Calculated properties

We ran HSE on Sc4SiGeS2 (I-4m2) and found that its DOS within ~0.2 eV of E_F is 0.123 states/eV per atom. When YRh2Sn (I4/mmm) is calculated with GGA-PBEsol, the DOS within ~0.2 eV of E_F is 0.384 states/eV per atom, the average electron speed at the Fermi level is 5.549 10⁵ m/s, the shear modulus (VRH average) is 55.52 GPa, the Hill Young's modulus E_H is 148.7 GPa, the elastic stiffness coefficient c11 is 208.4 GPa and the elastic stiffness coefficient c12 is 114.9 GPa. When trigonal Al₃Rh₂ (P3̄m1, No. 164) is calculated with MVS, the DOS within ~0.2 eV of E_F is 0.555 states/eV per atom. When tetragonal NiPtSi (P4/nmm, No. 129) is calculated with optB86b-vdW, the DOS within ~0.2 eV of E_F is 0.119 states/eV per atom. We ran WC on tetragonal ZnPt₂Ni (P4/mmm, No. 123) and found that its DOS within ~0.2 eV of E_F is 1.040 states/eV per atom, its average electron speed at the Fermi level is 3.369 10⁵ m/s and its largest on-site spin moment is 0.000 Bohr magnetons. When Cr2Ir (Cmcm) (+1.12% shear strain between [100] and [010]) is calculated with r2SCAN+rVV10+SOC, the DOS within ~0.2 eV of E_F is 1.033 states/eV per atom, the energy difference ΔE with respect to the unstrained lattice is 0.731 meV/atom and the shear stress is 1.683 GPa. We ran LDA on tetragonal SnCu₄ (I4/m, No. 87) (ε_biax = -1.6% in the (001) plane) and found that its DOS within ~0.2 eV of E_F is 0.266 states/eV per atom. When ZrTaC (R3m) is calculated with HSE, the DOS within ~0.2 eV of E_F is 0.502 states/eV per atom, the average electron speed at the Fermi level is 5.163 10⁵ m/s, the shear modulus (VRH average) is 47.11 GPa, the Hill Young's modulus E_H is 130.3 GPa, the elastic stiffness coefficient c11 is 348.3 GPa and the elastic stiffness coefficient c12 is 115.3 GPa.